{"compound": "ReMo3S8", "space_group": "Imm2, No. 44", "system": "substitutional Sb impurity at the S site (site 2 of 4), 12.5% Sb substitution", "method": "PBE+D3(BJ)", "lattice parameter along the a axis [Å]": 3.164, "unit cell dimension b [Å]": 24.93, "unit-cell parameter c [Å]": 5.473, "mean dopant–neighbour distance over the 3 closest atoms [Å]": 2.745, "per-atom volume change ΔV/V_0 [%]": 4.703}